First-principles data

- hydrogen interfacial diffusion at the coincidence-lattice interface of Ir(111) against Ta-terminated WC-type TaN(0001), 16:13 surface unit cells, twist angle 13.9°, in-plane strain in TaN of 2.7% and 2.7%: RPBE (remark: the same calculation in r2SCAN missed its lab check; an idealized interface) ΔE_sub of H relative to the most stable H state there 1.40 eV, E(H_i) − E(most stable H state there) 0.00 eV
- H diffusion along the coherent interface of Rh(111) with Ru(0001), 1:1 lattice match, 0° rotation, strains of -0.6% and -0.6% in Ru: r²SCAN (remark: this method missed its lab check; an idealized interface) ΔE_sub of H relative to the most stable H state there 1.34 eV, E(H_i) − E(most stable H state there) 0.00 eV